Simulation summary

## gas-phase ligand exchange between TiHI$_{3}$ and AlH$_{3}$ to form TiH$_{2}$I$_{2}$ and AlH$_{2}$I
ωB97M-V//ωB97X-D3(BJ) results
remark: not checked against measurements
enthalpy of reaction at 298 K: 28.2 kJ mol⁻¹
ΔG of reaction at 100 °C and 1 bar: 17.8 kJ mol⁻¹
ΔG of reaction at 200 °C and 1 bar: 14.2 kJ mol⁻¹
ΔG of reaction at 300 °C and 1 bar: 10.4 kJ mol⁻¹
ΔG of reaction at 400 °C and 1 bar: 6.4 kJ mol⁻¹

## the gas-phase ligand exchange WH2Cp2 + BCl3 → WHCp2Cl + BHCl2
r2SCAN-D4//ωB97X-D3(BJ) results
remark: not checked against measurements
enthalpy of reaction at 298 K: 10.3 kJ mol⁻¹